Calculated properties

crystal & symmetry & functional & remark & formation enthalpy [eV per atom] & measured \\
\hline
K2NiF4-type Ba2RuO4 & I4/mmm & SevenNet-l3i5 (machine-learned potential) & - & -2.00 & - \\
ordered AlAs$_{0.25}$P$_{0.75}$ & P$\bar{4}$3m & r²SCAN & - & -0.71 & - \\
NbWMo2S8 & Imm2 & optB86b-vdW & doubtful: it includes the strain energy of another functional's geometry & -1.08 & - \\
TaNbW5Mo & R3m & PET-OMat-S (machine-learned potential) & - & -0.06 & - \\
barium dihydride (BaH$_2$) & Pnma & r²SCAN & - & -0.63 & formation enthalpy = -171.5 kJ/mol, or -0.5925 eV/atom (orthorhombic, 298 K) \\
Cs2GeF6 & Fm-3m & PBE+D3 & - & -2.93 & - \\
Ca$_2$BiNbO$_6$ & P4/mmm & GGA-PBEsol & doubtful: it includes the strain energy of another functional's geometry & -2.20 & - \\
Ru$_2$PtNi & P2/m & MACE-MPA-0 (machine-learned potential) & - & 0.11 & - \\